Computed values

Compound  Symmetry  Functional  Remark  Formation energy per atom [eV per atom]
MgCd3STe3  R3m, No. 160  r²SCAN  -  -0.71
Mg2GdAg  I4/mmm, No. 139  MACE-MPA-0 (machine-learned potential)  -  -0.09
SrZnAsH  R-3m, No. 166  r²SCAN-L  doubtful: it includes the strain energy of another functional's geometry  -0.80
Na4ZnP2  R-3m  DFT-LDA  doubtful: it includes the strain energy of another functional's geometry  -0.38